{"compound": "ThOI2", "space_group": "R3m, #160", "method": "LDA", "remark": "doubtful: it includes the strain energy of another functional's geometry", "E_form [eV per atom]": -2.7, "experiment": "ThOI2 (phase not stated): formation enthalpy = -955 kJ/mol (298 K)"}
{"compound": "beta1-Cu3Al", "system": "vanadium at the Al position, 1 out of 8", "method": "r2SCAN", "remark": "doubtful", "cell spin magnetic moment [μB]": 3.093}
{"compound": "ZrTa2AlC2", "space_group": "P63/mmc", "system": "neutral O interstitial, 48-atom cell, from the pure elements", "method": "r2SCAN", "defect formation enthalpy ΔHf [eV]": -3.8}
{"compound": "InAsO4", "space_group": "Cmcm, #63", "system": "Pb at the In position, 1 out of 8", "method": "r2SCAN", "energy of substitution [eV]": 2.7}